Computed values

| formula | symmetry | case | functional | remark | result |
|---|---|---|---|---|---|
| BiTl3Se3 | R3m, No. 160 | - | PBEsol | - | calculated energy gap 0.66 eV |
| Ta2GeP | Pc | - | LDA | - | DOS near EF (about ±0.4 eV) 0.590 states/eV per atom |
| SiGeS2Se2 | P21, No. 4 | - | BEEF-vdW | doubtful | hole effective mass mh* harmonically averaged over directions 2.092 m_e |
| In3GaN4 | P-4m2 | - | LAK | - | calculated minimum direct band gap 0.389 eV |
| Hf4Ge4SeS3 | I4mm | - | PET-OMat-S (machine-learned potential) | - | ΔHf -1.02 eV per atom |
| TaBiO4 | C2, No. 5 | - | vdW-DF2 | - | threshold energy for strong absorption (10 per micrometer) 3.684 eV; optical reflectivity at a wavelength of 589 nm 18.77 %; n at 589 nm 2.529; absorption index k at 589 nm 0.000; n at 193 nm 1.702; absorption index k at 193 nm 1.776 |
| Rh3W | P63/mmc, No. 194 | - | PBEsol | - | DOS near EF (about ±0.4 eV) 0.697 states/eV per atom; highest Γ-point phonon frequency of the simulation cell 254.4 cm⁻¹ |
| VPt | P4/mmm | +4.5% biaxial strain in the (100) plane | HSE06 | without LO-TO splitting | highest phonon wavenumber at q = 0 (without LO–TO splitting) 180 cm⁻¹ |
| InSiS3 | P-31m | - | r2SCAN+D4 | - | effective mass of electrons 0.23 m_e |
| Si-III | - | (001) biaxial strain, ε = -0.8% | WC | - | strain energy Es 1.475 meV/atom; mean in-plane stress σ∥ (positive = tensile) -1.546 GPa |
| filled β-cristobalite-type TaCsN2 | - | - | PET-OMat-S (machine-learned potential) | - | lowest q = 0 optical phonon frequency ν_opt (minus sign if imaginary) -91.04 cm⁻¹ |
| ZnCdMgO3 | P3m1, No. 156 | - | PBEsol | - | ΔHf -1.70 eV per atom |
| In2SSe2 | R-3m, No. 166 | - | rVV10 | - | B0 39 GPa |
| V3MoCu4Al4 | I4mm | - | PET-MAD-S 1.6 (machine-learned potential) | - | V/N 13.4 Å³ per atom |
| MgLi2GeSe2S2 | C2, No. 5 | - | HSE06 | - | mixing enthalpy with respect to I-4 Li2MgGeS4 and I-4 Li2MgGeSe4 5.333 meV/atom |
| Hg2Ge2P3As | C2, No. 5 | - | PBEsol | without LO-TO splitting | highest phonon wavenumber at q = 0 (without LO–TO splitting) 366 cm⁻¹ |
| MgHgCd2S4 | Pmm2, No. 25 | - | PBEsol | - | V/N 24.3 Å³ per atom |
| In2Ca2S5 | P-3m1, No. 164 | (0001) biaxial strain, ε = -1.6% | r2SCAN+D3(BJ) | without LO-TO splitting | highest phonon wavenumber at q = 0 (without LO–TO splitting) 430 cm⁻¹ |
| AgSr2 | Pnnm, No. 58 | pressure: 4 GPa | r2SCAN | - | V/N 37.0 Å³ per atom |
| Zn2Be2S3Se | Pm, No. 6 | - | PET-OMat-S (machine-learned potential) | - | G_VRH 41.61 GPa; polycrystalline Young's modulus (Hill) 105.0 GPa; Poisson's ratio (Hill) 0.262; longitudinal wave velocity of the polycrystalline aggregate 5.867 km/s; vt (polycrystal) 3.333 km/s; elastic Debye temperature θD 421.3 K |
| Sc3AsS2Se4 | Cm | +0.75% uniaxial strain along [010] | r2SCAN+D3(BJ) | - | lowest q = 0 optical phonon frequency ν_opt (minus sign if imaginary) 63.48 cm⁻¹ |
| ZnCdMgTe3 | Imm2, No. 44 | - | r2SCAN | - | highest Γ-point phonon frequency of the simulation cell 275.4 cm⁻¹ |
| FeSi | Pm-3m | +1% biaxial strain in the (001) plane | PBEsol+DMFT | - | max. long-lived d moment (PM state) 0.118 μB; largest instantaneous d-shell moment m_inst 1.560 μB; quasiparticle mass enhancement 1.293 |
| AuBa2P | Fm-3m, No. 225 | (111) biaxial strain, ε = -0.75% | HSE06 | - | calculated minimum direct band gap 1.304 eV |